Calculated properties

Within HISS, Sc₆MnAs₂ (101̄0) (#189) (6.2-Å-thick slab) is found to have a work function of 2.71 eV.
Within DFT (r2SCAN), BeZn₂SSe₂ (100) (#44) (7.6-Å-thick slab) is found to have an electron affinity of 3.11 eV.